{"compound": "Cu3Pt", "space_group": "Pm-3m, #221", "system": "under uniaxial strain of +3% in the [110] direction", "method": "PET-OMAD-S (machine-learned potential)", "minimum optical phonon frequency ω_min at the Γ point (imaginary modes negative) [1/cm]": 124.3}
{"compound": "PdPtSr4", "space_group": "C2/m, #12", "method": "PET-OMat-S (machine-learned potential)", "V/N [Å³ per atom]": 40.0}
{"compound": "Au5In", "space_group": "P4/mmm, #123", "method": "GGA-PBEsol", "heat of formation [eV atom⁻¹]": -0.06}
{"compound": "ScRhCuSi", "space_group": "F-43m", "method": "r²SCAN", "heat of formation [eV atom⁻¹]": -0.64}
{"compound": "Ba3Hf2O9Pb", "space_group": "P-3m1, #164", "method": "PBEsol0", "elastic tensor component C33 [GPa]": 289.2, "elastic tensor component C44 [GPa]": 103.4, "isotropic Poisson ratio (VRH)": 0.258, "aggregate compressional wave velocity V_P [km s⁻¹]": 5.912, "S-wave velocity of the polycrystalline material [km s⁻¹]": 3.378, "θ_D from the mean sound velocity [K]": 458.7}
{"compound": "Ge2Se3Sn2Te", "space_group": "Pm, #6", "system": "under uniaxial strain of +1.5% in the [010] direction", "method": "HSE", "computed minimum direct band gap [eV]": 0.975}
{"compound": "H6HgRuSr", "space_group": "R3m, #160", "method": "GGA-PBEsol", "bulk modulus B_0 [GPa]": 42}
{"compound": "Al2Ga2InSb5", "space_group": "R3m, #160", "method": "HSE", "computed minimum direct band gap [eV]": 0.766}